{"formula": "bare Re(0001) surface", "case": "ordered monolayer of the amine C12H27N (R-NH2 → RNH2*, R = dodecyl), molecular coverage 5.08 nm⁻², 1 per periodic cell", "xc": "rev-vdW-DF2", "gauche defect count of the molecular tails [per cell]": 0, "mean number of adsorbate–substrate bonds [per molecule]": 1, "bond length between the molecule's anchoring N atom and the substrate Re [Å]": 2.32}
{"formula": "gaseous CrO2(OH)(OiPr)", "case": "name: hydroxo(isopropoxo)dioxochromium", "xc": "ωB97M-V without VV10//ωB97X-D3(BJ)", "remark": "not checked against measurements", "mean electronic polarisability at zero frequency [Å3]": 13.0}
{"formula": "a shorted capacitor of polar (Pca21) Hf0.5Zr0.5O2 (001) between Ti-ended TiN(111) electrodes", "case": "8 cation planes thick, ordered alloy, rock-salt TiN strained to fit the film, abrupt single-domain model, polarization counted from cubic fluorite, with Zr in place of all the outermost cations at its top interface, polarized away from the top interface", "xc": "TASK on r2SCAN+rVV10 geometries", "remark": "not checked against measurements; the film became distorted at an interface", "internal electric field along the film normal (positive along the polarization) [MV/cm]": -3.8}
{"formula": "surface step Si₃H₈* → SiH₃SiH₂SiH₂* + H* on the Ni termination of δ-Ni₂Si(100) (cell axes b < a < c) covered beforehand with 5.7 CO per nm²", "case": "1.05 nm² surface supercell", "xc": "rev-vdW-DF2", "remark": "this method missed its lab check on clean surfaces' barriers; the layer rearranges into a higher form than its reference, and a lower one may exist", "reverse activation barrier from the separately adsorbed products [eV]": 0.42, "E_a,app (from the gas-phase reactant) [eV]": -1.39, "ΔE_a,app (covered − clean), with gas-phase reference states [eV]": 2.09}